First-principles data

Crystal; System; Theory; Remark; Change in adsorption energy from the clean surface (positive if weaker) [eV]
BH3 adsorbed on Mo(110) already carrying 1.7 (CH3)3CN adsorbates per square nanometre; 1.75 nm² surface supercell; optB88-vdW//rev-vdW-DF2; "the same calculation in rev-vdW-DF2 missed its lab check on clean surfaces; the clean surface's cell may differ in width"; -0.05
Rh(Me-amd)(CO)2 adsorbed on Rh(111) precovered with 23.5 B per nm²; 1.57 nm² cell, Me-amd: N,N'-dimethylacetamidinate; RPBE//rev-vdW-DF2; "the same calculation in rev-vdW-DF2 missed its lab check on clean surfaces; the surface itself rearranges; an adsorbed state may be short-lived; the layer has a lower arrangement that the search missed; the search may have missed a lower arrangement of the layer; it binds differently on the clean surface"; 0.73
Ru(C2H5)Cp(CO)2 adsorbed on Ru(0001) precovered with 5.0 C2H5 per nm²; 1.59 nm² surface supercell; r2SCAN+rVV10//rev-vdW-DF2; "the same calculation in rev-vdW-DF2 missed its lab check on clean surfaces; the layer rearranges into a higher form than its reference, and a lower one may exist; the search may have missed a lower arrangement of the layer; it binds differently on the clean surface"; 1.70
H2 on Ir(111) with 7.8 preadsorbed F atoms per nm²; 1.03 nm² surface supercell; RPBE//rev-vdW-DF2; "the same calculation in rev-vdW-DF2 missed its lab check on clean surfaces; an adsorbed state may be short-lived; it binds differently on the clean surface"; -0.49